DFT results

When the initial uptake of tetrakis(dimethylamido)hafnium with no inhibitor on bare W(110) versus amorphous Si2N2O with 1.7 NH2, 3.4 OH and 3.4 NH per nm² (P_prec = 10 Pa) is calculated with transition-state theory on optB88-vdW//r2SCAN+rVV10 (no better than guessing on published processes) (remark: r2SCAN+rVV10 missed its lab check on sticking probabilities; first steps on ideal surfaces, not a film's selectivity; one patch of a glass that a learned potential made; the slab has a lower form; this approach missed its lab check on selectivity; uptake on W(110) may be too high), the log10 uptake rate on W(110) minus log10 uptake rate on Si2N2O at 150 °C is 0.0, the log10 uptake rate on W(110) minus log10 uptake rate on Si2N2O at 250 °C is 0.9 and the log10 uptake rate on W(110) minus log10 uptake rate on Si2N2O at 350 °C is 2.8.